DFT results

Q: What does PBEsol give for a supported Mo_6 cluster on bare GaN(10-10) (best structure from the search, no reaction with the substrate) (remark: the same calculation in r2SCAN+rVV10 missed its lab check; the intact adatom is only metastable; a larger cell may hold a lower, longer shape; the program warned about an electronic state; the flat form isn't level)?
A: The binding energy per atom against isolated adatoms (positive if bound) is 1.80 eV and the energy to detach one atom as an isolated adatom is 2.53 eV.

Q: What does r2SCAN ΔSCF give for an O atom (neighbours Ga at 1.93 Å (which has 5 O), In at 2.07 Å (6 O), In at 2.19 Å (6 O)) in non-crystalline In–Ga–Zn oxide with [In]:[Ga]:[Zn] = 3:1:1 (quenched structure 7, no defects) (remark: not checked against measurements; a learned potential made the glass)?
A: The core-level O 1s binding-energy shift (relative to its element's mean in the defect-free film) is -0.71 eV.